Calculated properties

the free ion's multiplets run on Tm2Ba3S6 (R-3c, rhombohedral) finished: effective magnetic moment of the free f ion at 300 K = 7.6 Bohr magnetons
the free ion's multiplets run on Zn2MgSm (Fm-3m, cubic) finished: effective magnetic moment of the free f ion at 300 K = 1.6 Bohr magnetons
the free ion's multiplets run on Eu(OH)2I (P21/m) finished: effective magnetic moment of the free f ion at 300 K = 3.1 Bohr magnetons
the free ion's multiplets run on Pb2TlSm (Cmcm, orthorhombic) finished: effective magnetic moment of the free f ion at 300 K = 1.6 Bohr magnetons
the free ion's multiplets run on Pr4Ra3O9 (R3, rhombohedral) finished: effective magnetic moment of the free f ion at 300 K = 3.6 Bohr magnetons
the free ion's multiplets run on InTm2 (P6_3/mmc, hexagonal) finished: effective magnetic moment of the free f ion at 300 K = 7.6 Bohr magnetons
the free ion's multiplets run on AlGaEuS4 (Ama2, orthorhombic) finished: effective magnetic moment of the free f ion at 300 K = 7.9 Bohr magnetons
the free ion's multiplets run on BeEuSiO4 (I-4, tetragonal) finished: effective magnetic moment of the free f ion at 300 K = 7.9 Bohr magnetons
the free ion's multiplets run on Eu2SiO4 (C2/m, monoclinic) finished: effective magnetic moment of the free f ion at 300 K = 7.9 Bohr magnetons
the free ion's multiplets run on GdPt2Cd5 (Immm) finished: effective magnetic moment of the free f ion at 300 K = 7.9 Bohr magnetons
the free ion's multiplets run on Eu3PI3 (Cc, monoclinic) finished: effective magnetic moment of the free f ion at 300 K = 7.9 Bohr magnetons
the free ion's multiplets run on EuLiS2 (R-3m, rhombohedral) finished: effective magnetic moment of the free f ion at 300 K = 3.1 Bohr magnetons
the free ion's multiplets run on BiEuBa2O6 (Fm-3m, cubic) finished: effective magnetic moment of the free f ion at 300 K = 3.1 Bohr magnetons
the free ion's multiplets run on YbBi2O4Br (P4/mmm) finished: effective magnetic moment of the free f ion at 300 K = 4.5 Bohr magnetons
the free ion's multiplets run on EuGeSbO6 (P312, trigonal) finished: effective magnetic moment of the free f ion at 300 K = 3.1 Bohr magnetons
the free ion's multiplets run on BiSmTe (P4/nmm, tetragonal) finished: effective magnetic moment of the free f ion at 300 K = 1.6 Bohr magnetons
the free ion's multiplets run on PtSmSb (P6_3mc, hexagonal) finished: effective magnetic moment of the free f ion at 300 K = 1.6 Bohr magnetons
the free ion's multiplets run on Au2SmGe2 (P2_1/m, monoclinic) finished: effective magnetic moment of the free f ion at 300 K = 1.6 Bohr magnetons
the free ion's multiplets run on Hg5Sm3 (Cmcm, orthorhombic) finished: effective magnetic moment of the free f ion at 300 K = 1.6 Bohr magnetons
the free ion's multiplets run on Al2Tm5Si (Fmmm, orthorhombic) finished: effective magnetic moment of the free f ion at 300 K = 7.6 Bohr magnetons
the free ion's multiplets run on Sm4MgCu (F-43m) finished: effective magnetic moment of the free f ion at 300 K = 1.6 Bohr magnetons
the free ion's multiplets run on Ba2EuNbO6 (I4/m) finished: effective magnetic moment of the free f ion at 300 K = 3.1 Bohr magnetons
the free ion's multiplets run on TiEuO3Br (C2/m, monoclinic) finished: effective magnetic moment of the free f ion at 300 K = 3.1 Bohr magnetons
the free ion's multiplets run on SnPtPrLi (F-43m, cubic) finished: effective magnetic moment of the free f ion at 300 K = 3.6 Bohr magnetons